Calculated properties

1. interfacial diffusion of Cu along the Ti-terminated Rh(111)–TiN(111) coincidence boundary, 16:13 lattice match, 13.9° rotation, strains of -0.4% and -0.4% in TiN: DFT-r2SCAN (remark: this method missed its lab check; an idealized interface; metastable, as the host can rebuild around the defect) relative stability of the Cu_Rh–V_Rh pair (energy above the most stable Cu state there) 1.40 eV